{"formula": "pyrite-type iridium oxide", "case": "phosphorus atom occupying an oxygen lattice site, 1 of 16 replaced", "xc": "r2SCAN+rVV10", "density of states N(E) averaged over approximately EF ± 0.4 eV [states/eV per atom]": 0.586}